Q: What does r²SCAN give for Sb on Ga's site in ZnInGaO4 (R3m) (ordered model, charge +2)?
A: The diagonal element of the isotropic on-site force-constant matrix of Sb is 40.7 eV/Å².

Q: What does HSE give for Sb_{Al} in AlN (aluminium nitride) (neutral charge state)?
A: The on-site IFC of Sb (softest axis) is 19.5 eV/Å², the middle eigenvalue of the on-site force-constant matrix of Sb is 20.3 eV/Å² and the on-site force constant of Sb along the stiffest direction is 20.3 eV/Å².

Q: What does HSE give for Sb_{Al} in zinc-blende aluminum monophosphide (charge state +2)?
A: The diagonal element of the isotropic on-site force-constant matrix of Sb is 14.4 eV/Å².

Q: What does r²SCAN give for Sb on Sn's site in rutile SnO2 (P42/mnm) (charge +1)?
A: The on-site IFC of Sb (softest axis) is 28.9 eV/Å², the middle eigenvalue of the on-site force-constant matrix of Sb is 33.2 eV/Å² and the on-site force constant of Sb along the stiffest direction is 43.0 eV/Å².

Task: estimate the HSE result for Sb_{C} in 4H-carborundum (4H polytype, C(h) site, neutral charge state, 1 unpaired electron) (remark: from a small supercell, whose images affect the defect strongly).
Answer: on-site IFC of Sb (softest axis) 27.1 eV/Å², middle eigenvalue of the on-site force-constant matrix of Sb 28.0 eV/Å² and on-site force constant of Sb along the stiffest direction 28.3 eV/Å²

Q: What does GGA-PBEsol give for Sb on Al's site in zinc-blende AlAs (F-43m) (charge +2) (remark: from a small supercell, whose images affect the defect strongly)?
A: The diagonal element of the isotropic on-site force-constant matrix of Sb is 10.8 eV/Å².

Q: What does HSE give for Sb_{In} in InAs (indium monoarsenide) (charge state +2)?
A: The diagonal element of the isotropic on-site force-constant matrix of Sb is 10.7 eV/Å².